First-principles data

## bare monoclinic ZrO2(-111), surface Zr atom (bonded to 6 O, and to O of the adsorbate; 1.4 Å below the adsorbate-free surface's top heavy atom; one of 2 alike) beside reacted CF3COOH (split into C2F3O2 (on Zr) and H (on O)), coverage 0.75 per nm²
HSE06 ΔSCF on r2SCAN+rVV10 geometries results
remark: its lab check passed, but had no case like this; its calibration, in a metal, may not carry over; other products may be lower; less sure for a transition metal in a compound
Zr 3d5/2 core ionization energy (relative to the vacuum level of the surface with no adsorbate, calibrated using one experimental peak): 186.79 eV